DFT results

We ran MS-B86bl on substitutional indium on the magnesium site (In(Mg)) (14-fold site) in Mg4Zn3 in P6/mmm (1 of 24 replaced) (remark: doubtful: it includes the strain energy of another functional's geometry) and found that its substitution energy is 0.12 eV. We ran PET-OMat-S (machine-learned potential) on Ge substituting for As (4-fold site) in CdAs4 in P21/c (1 in 24) and found that its substitution energy is 0.26 eV. We ran rVV10 on Br substituting for I (site 3 of 3) in GaI2 in Cm (1 in 16) and found that its substitution energy is -0.35 eV. We ran LDA on Hf substituting for Y in YAlGe in I4/mmm (1 in 10) (remark: doubtful: it includes the strain energy of another functional's geometry) and found that its substitution energy is 0.89 eV. When Pt substituting for Au in δ-AuSn in P63/mmc (1 in 16) is calculated with SevenNet-l3i5 (machine-learned potential), the substitution energy is -0.80 eV. When substitutional selenium on the sulfur site (Se(S)) (site 1 of 3) in a sheet of ordered InGaS1.5Te1.5 (1 of 6 replaced) is calculated with r2SCAN+SOC (remark: doubtful: it includes the strain energy of another functional's geometry), the substitution energy is 0.11 eV. When substitutional zinc on the platinum site (Zn(Pt)) in Cu5Ni2Pt in Pbam (1 of 4 replaced) is calculated with PBEsol, the substitution energy is -0.23 eV. We ran PBEsol on substitutional silicon on the carbon site (Si(C)) in CSScY in R3m (1 of 13 replaced) and found that its substitution energy is 0.90 eV. We ran LDA on substitutional phosphorus on the nitrogen site (P(N)) (next to 3 W and 3 Y) in N2WY in Pnma (1 of 16 replaced) (remark: doubtful: it includes the strain energy of another functional's geometry) and found that its substitution energy is 3.30 eV. When substitutional vanadium on the hafnium site in AlCuHfIr in F-43m (1 of 8 replaced) is calculated with r²SCAN, the substitution energy is 0.84 eV. When substitutional indium on the zinc site (In(Zn)) (site 2 of 3) in Cd3Se2Te4Zn3 in P3m1 (1 of 9 replaced) is calculated with r²SCAN (remark: doubtful: the k-mesh, or the interpolation on it, may be too coarse), the substitution energy is 0.99 eV. We ran r²SCAN on substitutional silicon on the gallium site (Si(Ga)) (8-fold site) in Al4BaGa3 in P4/mmm (1 of 24 replaced) and found that its substitution energy is 0.33 eV. We ran r²SCAN on substitutional chlorine on the selenium site (Cl(Se)) in CuSc2Se4 in I41/amd (1 of 16 replaced) and found that its substitution energy is -1.61 eV. We ran SevenNet-0 (machine-learned potential) on substitutional arsenic on the tellurium site (As(Te)) (next to 1 Be and 3 Zn) in ordered BeHg0.5Zn0.5Te2 in P3m1 (1 of 16 replaced) and found that its substitution energy is 0.61 eV. When substitutional gallium on the germanium site (Ga(Ge)) in Al4GePt3Sr2 in P-4m2 (1 of 4 replaced) is calculated with HSE06 (remark: doubtful), the substitution energy is -0.10 eV. We ran HSE06 on substitutional tin on the aluminum site (Sn(Al)) in AlIn6N7 in R3m (1 of 4 replaced) (remark: doubtful) and found that its substitution energy is 2.69 eV. When substitutional lanthanum on the yttrium site (La(Y)) in Ge2NiYZn in I-4m2 (1 of 5 replaced) is calculated with MACE-MPA-0 (machine-learned potential), the substitution energy is -0.18 eV. We ran BLYP on substitutional gold on the copper site (Au(Cu)) in Al3CuNi2 in P4/mmm (1 of 4 replaced) (remark: doubtful: it includes the strain energy of another functional's geometry) and found that its substitution energy is -0.01 eV. We ran r²SCAN on substitutional vanadium on the hafnium site in BCo6Hf2 in P4/mmm (1 of 8 replaced) (remark: doubtful) and found that its substitution energy is 1.06 eV. When substitutional polonium on the tellurium site (Po(Te)) in AuCuSe3Te in P21/m (1 of 8 replaced) is calculated with PET-MAD-S 1.6 (machine-learned potential), the substitution energy is 0.45 eV. We ran rev-vdW-DF2 on substitutional silver on the indium site (Ag(In)) (site 1 of 2) in AsInPd3 in P1 (1 of 6 replaced) (remark: doubtful: it includes the strain energy of another functional's geometry) and found that its substitution energy is 1.15 eV. We ran PET-OMat-S (machine-learned potential) on substitutional silver on the palladium site (Ag(Pd)) (site 1 of 4) in Hf2Pd9Sn in P4/mmm (1 of 18 replaced) and found that its substitution energy is 0.98 eV. When substitutional magnesium on the calcium site (Mg(Ca)) in CaCu2O3 in Pmmn (1 of 8 replaced) is calculated with LDA (remark: doubtful: it includes the strain energy of another functional's geometry), the substitution energy is 1.16 eV. When substitutional niobium on the titanium site (Nb(Ti)) in Ag3S8Ti3 in R-3m (1 of 6 replaced) is calculated with r²SCAN, the substitution energy is 0.94 eV. When Pt substituting for Au (site 1 of 4) in Au4CuInSn6 in R3 (1 in 8) is calculated with HSE06, the substitution energy is -1.20 eV. When substitutional zinc on the silicon site (Zn(Si)) in Ba2PtSi in Amm2 (1 of 8 replaced) is calculated with r²SCAN, the substitution energy is 1.00 eV. When substitutional indium on the molybdenum site (In(Mo)) (next to 2 Mo, 5 Se and 1 Te) in ordered MoSe1.5Te0.5 in Pm (1 of 8 replaced) is calculated with HSE06+D3(BJ), the substitution energy is 2.10 eV. When substitutional lead on the niobium site (Pb(Nb)) in niobium diboride in P-3m1 (1 of 18 replaced) is calculated with PET-OMat-S (machine-learned potential), the substitution energy is 7.84 eV. When substitutional silver on the ruthenium site (Ag(Ru)) in In2MgRu in Cmcm (1 of 6 replaced) is calculated with r²SCAN, the substitution energy is 0.06 eV. We ran BLYP on Hf substituting for Sc in Heusler ScCu2Ga in Fm-3m (1 in 8) (remark: doubtful: it includes the strain energy of another functional's geometry) and found that its substitution energy is 0.47 eV. We ran r2SCAN+rVV10 on substitutional magnesium on the zinc site (Mg(Zn)) in pyrite-type zinc dioxide (1 of 16 replaced) and found that its substitution energy is -2.96 eV. We ran HSE06 on substitutional gallium on the copper site (Ga(Cu)) (site 3 of 3) in Cu5Pt2Zn in Pbam (1 of 20 replaced) (remark: doubtful: it includes the strain energy of another functional's geometry) and found that its substitution energy is -0.96 eV.